crystal & space group & system & method & remark & result \\
\hline
clean W(110) & - & reaction [C7H18NSi]* + Hf(NMe2)4 → NMe2* + [C7H18NSi]Hf(NMe2)3* (Hf(NMe2)4 = tetrakis(dimethylamido)hafnium) at a full inhibitor layer of (diethylamino)trimethylsilane (bound by SiMe3(NEt2) → SiC7H18N* + ½ H2; 2.0 per nm²), 1.48 nm² cell & rev-vdW-DF2//r2SCAN+rVV10 & not checked against measurements & energy of the adsorbed products relative to the separated reactants 0.36 eV \\
monoclinic HfO2 & P21/c & interstitial H, charge 0, spin 1/2, about C1 symmetry, nucleus: Hf with 7 O at 2.05 to 2.26 Å and 1 H at 2.13 Å, 2.13 Å from the atom with the most spin & HSE06 hybrid DFT & this charge is never the stable one; the isotropic part lacks core polarization & A$_{iso}$(¹⁷⁷Hf) 19.9 MHz; ¹⁷⁷Hf dipolar HFC A$_{dip}$ (A∥ = A$_{iso}$ + 2A_dip) 7.70 MHz \\
a shorted capacitor of tetragonal (P4mm) PbTiO3 (001) between Pt(001) electrodes & - & 17 cation planes thick, ending in PbO, at -2% biaxial strain, fcc Pt strained to fit the film, abrupt single-domain model, planes counted from the interface that the polarization points away from & r2SCAN+rVV10 & not checked against measurements & layer-projected DOS at the Fermi energy, cation layer 7 6.2e-06 per eV per cation; layer-projected DOS at the Fermi energy, cation layer 8 9.7e-07 per eV per cation; layer-projected DOS at the Fermi energy, cation layer 9 7.1e-07 per eV per cation; layer-projected DOS at the Fermi energy, cation layer 10 4.4e-07 per eV per cation; layer-projected DOS at the Fermi energy, cation layer 11 4.4e-06 per eV per cation; layer-projected DOS at the Fermi energy, cation layer 12 1e-05 per eV per cation \\
baddeleyite (zirconia) & - & Sb-for-Zr substitution, charge +1, no free-carrier scattering, 1e20 defects/cm³, averaged over directions & HSE06 (partly with r2SCAN force constants) + T-matrix and Boltzmann transport & the same calculation in r2SCAN missed its lab check on dopants that give free carriers; the host's anharmonic force constants fit less well than usual & κ$_L$ (300 K, defect mass perturbation only) 11.0 W/m-K \\
amorphous 3:1:1 indium-gallium-zinc oxide & - & O atom (bonded to 3 In; 2.97 Å from the defect) at an O vacancy holding two H (charge 0; as two H on metals; the missing O was bonded to 3 In and 1 Ga; nearest metals Ga at 1.8 Å, In at 2.3 Å, In at 2.7 Å, In at 2.7 Å and In at 3.4 Å) & LAK on r2SCAN geometries & such values missed their lab check; a learned potential made the glass & electric quadrupole coupling constant C_Q of the O-17 nucleus 4.33 MHz \\
amorphous 1:3:2 indium-gallium-zinc oxide & - & Ga atom (with a share of the trapped electrons; neighbours O at 1.87, 1.88 and 1.90 Å; nearest metal Ga at 2.57 Å; 1.66 Å from the defect) at an O vacancy (charge 0; the missing O was bonded to 3 Ga; nearest metals Ga at 1.4 Å, Ga at 1.7 Å, Ga at 1.9 Å, Zn at 3.5 Å and Zn at 3.5 Å) & LAK on r2SCAN geometries & such values missed their lab check; a learned potential made the glass & ⁷¹Ga quadrupole coupling C_Q (eQV_zz/h) -14.1 MHz; asymmetry parameter of the nuclear quadrupole interaction 0.67 \\
Cu & Fm-3m & H-O pair (interstitial H and interstitial O), 108-site supercell, 2.64 Å apart, sharing 2 host neighbours, H beside 6 Cu, O beside 6 Cu & RPBE on rescaled r2SCAN geometries & not checked against measurements & binding energy (positive for attraction) 0.038 eV \\
monoclinic CuAl & C2/m, #12 & randomly located copper vacancy defects (V_Cu), 6.0 per 100 lattice sites, or 12% of the Cu sites & LDA on PBEsol geometries & - & Fermi-level DOS per atom 0.22 states/(eV atom) \\
cubic gallium arsenide & F$\bar{4}$3m, #216 & primary knock-on arsenic atom, bonded to 4 Ga, 144-atom cell at 0 K, kicked along [-0.08 -1 -0.75], 33° from pointing at a bonded neighbour, on a line that passes 0.6 Å from the As atom 4.0 Å ahead, one trajectory after a recoil of 24.8 eV & RPBE on r2SCAN geometries & not checked against measurements & stored energy of the relaxed damage 7.05 eV \\
gas-phase dissociation Zr(NEtMe) → Zr + NEtMe & - & - & ωB97M-V//ωB97X-D3(BJ) & not checked against measurements; a ground state's spin is unsure; an atom's spin-orbit lowering may be too small & bond cleavage energy at 0 K 3.38 eV \\
single Cu adatom on Ru(0001) with W in a quarter of its top layer & - & - & transition-state theory on PBEsol with r2SCAN+rVV10's prefactor & not checked against measurements; the added element's arrangement is assumed & Γ$_{hop}$ per path in the easiest direction at 25 °C 3.5e+09 s⁻¹; Γ$_{hop}$ per path in the easiest direction at 100 °C 1.2e+10 s⁻¹; Γ$_{hop}$ per path in the easiest direction at 250 °C 5.3e+10 s⁻¹ \\
the aqueous equilibrium [Pt(OH)2(H2O)4]²⁺ ⇌ [Pt(OH)3(H2O)3]⁺ + H⁺ & - & - & r2SCAN-D4/SMD//B3LYP-D4 with 12 explicit outer waters & the same calculation in ωB97M-V/SMD missed its lab check; the method's mean absolute error on like measurements is 2.6 log units & dissociation constant (pKa, 25 °C) -2.6 \\
interstitial O at the asymmetric 35.4° grain boundary (1 -4 1)/(-11 -4 5) (Σ27) in bcc Mo & - & site ranked 27 of 87 from the most stable by a learned potential, 0.79 solute atoms per nm² & LAK + Landauer transport & the same calculation in r2SCAN missed its lab check on pure metals' clean boundaries & segregation-induced change in GB specific resistance 0.074 fΩ m²; RA 1.07 fΩ m²; mean electron reflectance with the (1 $\bar{4}$ 1) grain as the incident side 56.1 %; mean electron reflectance with the ($\bar{1}$1 $\bar{4}$ 5) grain as the incident side 55.3 %; G/A (Landauer) 0.5206 ×10¹⁵ S/m² \\
clean Ir(111) & - & surface Ir atom (bonded to 9 Ir, and to N of the adsorbate; 0.1 Å above the adsorbate-free surface's top heavy atom; one of 2 alike) beside intact adsorbed N2H4, coverage 0.98 per nm² & PBEsol ΔSCF on r2SCAN+rVV10 geometries & - & Fermi-referenced Ir 4f7/2 XPS binding energy calibrated to a single measured peak 60.72 eV; Ir 4f7/2 binding energy shift relative to the substrate peak -0.09 eV \\
reaction of HF with SiH$_2$(OSiH$_3$)$_2$ in water to give SiH$_2$F(OSiH$_3$) and SiH$_3$(OH) & - & undissociated molecules at 1 mol/L in pure water, no explicit solvent & LC-ωPBE-D3(BJ)/SMD//B3LYP-D4 & checked against only a few measurements; the continuum hydrates HF too weakly & free energy of reaction ΔG$_r$ (T = 25 °C) -23.3 kJ mol⁻¹ \\
wurtzite GaN & P63mc & Mo on Ga's site, charge +3, no free-carrier scattering, 1e20 defects/cm³ & HSE06 (partly with r2SCAN force constants) + T-matrix and Boltzmann transport & the same calculation in r2SCAN missed its lab check on dopants that give free carriers; from a small supercell, whose images affect the defect strongly & mean rate of pure mass-difference scattering of phonons by defects at 1 THz 0.0064 ns⁻¹; mean rate of pure mass-difference scattering of phonons by defects at 1.5 THz 0.035 ns⁻¹; mean rate of pure mass-difference scattering of phonons by defects at 2 THz 0.12 ns⁻¹; mean rate of pure mass-difference scattering of phonons by defects at 3 THz 0.94 ns⁻¹; mean rate of pure mass-difference scattering of phonons by defects at 4 THz 7.3 ns⁻¹; mean rate of pure mass-difference scattering of phonons by defects at 6 THz 11 ns⁻¹ \\